First-principles data

monoclinic hafnium oxide, Lu-Li pair (Lu_Hf–Li_i), charge +1, spin 1/2, about C1 symmetry, nucleus: O with 3 Hf at 2.04 to 2.17 Å, 2.72 Å from the atom with the most spin
functional: r2SCAN on HSE06 geometries
remark: in a test radical the isotropic part was over 25% off the all-electron value
¹⁷O isotropic hyperfine coupling constant: -14.8 MHz
¹⁷O anisotropic HFCC A_aniso (A∥ = A_iso + 2A_aniso): -14.4 MHz